DFT results

| Compound | Symmetry | System | Functional | Result |
|---|---|---|---|---|
| Pd3S | Cmcm | -3% uniaxial strain along [100] | r²SCAN+SOC | density of states within about 0.2 eV of the Fermi level 0.336 states/eV per atom |
| δ-AuSn | P6_3/mmc | +2% biaxial strain in the (0001) plane, other dimensions held | LDA (VWN) | density of states within about 0.2 eV of the Fermi level 0.341 states/eV per atom; mean Fermi velocity 11.32 10⁵ m/s |